At the PBEsol level, Al5N4P in Imm2 shows a lowest optical-branch frequency at the BZ center (negative for an imaginary mode) of 147.2 1/cm. According to r2SCAN, Ca2Pd4SiGeAs2 in Amm2, orthorhombic (remark: without LO-TO splitting) has a highest phonon wavenumber at q = 0 (without LO–TO splitting) of 343 1/cm. According to r2SCAN, V4Co4SiGe3 in P-43m, cubic has an atomic volume of 13.5 Å³/atom. At the PBEsol level, Hf2CO in P4/nmm, tetragonal shows a density of states within about 0.2 eV of the Fermi energy of 0.336 states/eV per atom, a Young's modulus (Voigt–Reuss–Hill average) of 247.0 GPa, a second-order elastic constant C11 of 396.1 GPa, a second-order elastic constant C12 of 194.4 GPa, a second-order elastic constant C13 of 91.76 GPa and a second-order elastic constant C33 of 493.4 GPa. At the PBEsol+DMFT level, Ti2Ag in I4/mmm, tetragonal (-2% uniaxial strain parallel to [100]) shows a largest persistent d-electron local moment in the paramagnet of 0.112 Bohr magnetons, a maximum equal-time d-shell moment of 1.679 Bohr magnetons and a quasiparticle mass enhancement 1/Z of 1.187. At the r2SCAN level, SrSnF6 in P312, trigonal (+1.8% shear, axes [11-20] and [1-100]) shows a static relative permittivity of 6.0. At the PBEsol level, Co2MnNiB2 in Fmm2, orthorhombic shows a magnetic moment of 0.78 μ_B/atom. According to r2SCAN, TiCoAgCu in P4mm, tetragonal (6 GPa) has a cell parameter a of 3.001 Å, a unit-cell edge length c of 5.893 Å, a ρ of 8.708 g/cm3, an average nearest-neighbor distance ⟨dNN⟩ of 2.502 Å, a shortest center-to-vertex distance in the Ti coordination polyhedron of 2.402 Å and a maximum first-shell Ti–neighbour separation r_max of 3.051 Å.